First-principles data

According to r²SCAN, Ti2VC2 (space group C2/m) has a vibrational free energy F_vib at T = 50 K of 76 meV/atom, a vibrational free energy F_vib at T = 100 K of 75 meV/atom, a vibrational free energy F_vib at T = 200 K of 70 meV/atom, a vibrational free energy F_vib at T = 298 K of 58 meV/atom, a vibrational free energy F_vib at T = 600 K of -14 meV/atom and a vibrational free energy F_vib at T = 1000 K of -162 meV/atom.

According to HSE, LiNbO3-type lithium tantalate has a high-frequency dielectric constant ε∞ of 4.33, a real part of the refractive index of 2.08, a n_max − n_min of 0.002, a sub-bandgap reflectance of 0.123 and a high-frequency polarizability α∞ of 6.60 Å³ per formula unit. In the lab, LiTaO3 (R3c) shows an electronic permittivity of 4.5 (single crystal, in the basal plane, 300 K, infrared reflectivity fit), a refractive index of 2.1652 (single crystal, at 700 nm) and a size of the birefringence of 0.006 (single crystal, at 589 nm).

According to HSE06+SOC, electrons in SrCa3Hf4O12 (space group #6) has a Seebeck coefficient (1e+18 cm⁻³ doping, 300 K) of -481 uV/K, a Seebeck coefficient (1e+19 cm⁻³ doping, 300 K) of -286 uV/K, a Seebeck coefficient (1e+20 cm⁻³ doping, 300 K) of -124 uV/K and a Seebeck coefficient (1e+21 cm⁻³ doping, 300 K) of -53 uV/K.

At the HSE06+SOC level, electrons in ordered Sr0.5Ca0.5S (space group #166) shows a largest ratio of power factor to scattering time at 300 K of 10 ×10¹⁰ W/(m K² s), a largest ratio of power factor to scattering time at 600 K of 29 ×10¹⁰ W/(m K² s) and a largest ratio of power factor to scattering time at 900 K of 52 ×10¹⁰ W/(m K² s).